oxygen vacancy near the interface between nitrided SiO$_2$ and the polar faces of 4H-SiC, 2.1 Å into the amorphous SiO2 from interface 1, the Si face, (0001), of 4H-SiC against nitrided SiO2, total charge 0, reaction: Si-Si + HF → Si-F + H-Si by r²SCAN + transition-state theory with a kT/h prefactor (remark: one path at one site in one model; an end point may not be fully relaxed; not checked against measurements) -> log10(k$_f$/s⁻¹) with zero-point energy correction at 125 °C 4.4, log10(k$_f$/s⁻¹) with zero-point energy correction at 400 °C 8.1, common logarithm of the zero-point-corrected back-reaction rate in s⁻¹ at 125 °C -27.6, common logarithm of the zero-point-corrected back-reaction rate in s⁻¹ at 400 °C -10.8
an O vacancy near the interface of HfSiO4 on Si(001), 0.9 Å into the amorphous HfSiO4 from interface 1, the upper (001) face of Si against HfSiO4, total charge 0, reaction: Si-Si + H2 → Si-H + H-Si by HISS + transition-state theory with a kT/h prefactor (remark: one path at one site in one model; not checked against measurements) -> log10(k$_f$/s⁻¹) with zero-point energy correction at 125 °C -6.5, log10(k$_f$/s⁻¹) with zero-point energy correction at 400 °C 1.6, common logarithm of the zero-point-corrected back-reaction rate in s⁻¹ at 125 °C -16.1, common logarithm of the zero-point-corrected back-reaction rate in s⁻¹ at 400 °C -4.0
a Si dangling bond (backed by three O) near the interface of SiO2 on Si0.75Ge0.25(001) strained to Si, 3.6 Å into the amorphous SiO2 from interface 2, total charge 0, reaction: Si-H + H2S → Si-SH + H2 by HISS + transition-state theory with a kT/h prefactor (remark: one path at one site in one model; not checked against measurements) -> log10(k$_f$/s⁻¹) with zero-point energy correction at 125 °C -11.5, log10(k$_f$/s⁻¹) with zero-point energy correction at 400 °C -1.3
Ga DB (As_2O back-bonded) near Al$_2$O$_3$/In$_{0.5}$Ga$_{0.5}$As(001) with cation termination, 0.5 Å into the In0.5Ga0.5As from interface 2, the lower cation-terminated (001) face of In0.5Ga0.5As against Al2O3, total charge 0, reaction: Ga• + H2S → Ga-SH + H by RPBE + transition-state theory with a kT/h prefactor (remark: one path at one site in one model; the released atom ends up bonded, not free; not checked against measurements) -> log10(k$_f$/s⁻¹) with zero-point energy correction at 125 °C 2.8, log10(k$_f$/s⁻¹) with zero-point energy correction at 400 °C 7.2